{"compound": "NbMoN2", "space_group": "P-6m2, no. 187", "method": "SevenNet-l3i5 (machine-learned potential)", "bulk modulus B0 [GPa]": 321}
{"compound": "Al4PAs2Sb", "space_group": "I-42m, no. 121", "method": "GGA-PBE", "bulk modulus B0 [GPa]": 65}